First-principles data

- a free-standing (111) film of 2 cation layers cut from polar orthorhombic (Pca21) ZrO2, polar axis c, with 4 H2O taken up on each face and 1 × (H⁺ taken off on the positive face and H⁺ added on the negative face) per 46 Å² cell: PBEsol on r2SCAN+rVV10 geometries (remark: not checked against measurements; some molecules are loosely bound and turn easily; sensitive to the arrangement of H) vacuum level difference between the polar faces (positive minus negative) 0.62 eV
- polar o-phase (Pca21) HfO<sub>2</sub> (111) film with 3 layers of metal ions and vacuum on both sides, polar c axis, coverage of 4 H<sub>2</sub>O per 45 Å² on each face: PBEsol on r2SCAN+rVV10 geometries (remark: not checked against measurements; some molecules are loosely bound and turn easily; sensitive to the arrangement of H) vacuum level difference between the polar faces (positive minus negative) -2.32 eV
- polar o-phase (Pca21) Hf<sub>0.5</sub>Zr<sub>0.5</sub>O<sub>2</sub> (101) film with 8 layers of metal ions and vacuum on both sides, polarization along the c axis, alternating Hf/Zr layers, coverage of 3 H<sub>2</sub>O per 37 Å² on each surface: r2SCAN on r2SCAN+rVV10 geometries (remark: not checked against measurements; it may have no barrier to the lower form; sensitive to the arrangement of H; only metastable) vacuum level difference between the polar faces (positive minus negative) -2.86 eV